Simulation summary

strontium calcium vanadium oxide (SrCaVO₃) (space group No. 10) (1 + 1 superlattice) was studied in HSE12s (remark: not the ground state), where its largest local spin magnetic moment μ_spin equals 2.510 Bohr magnetons.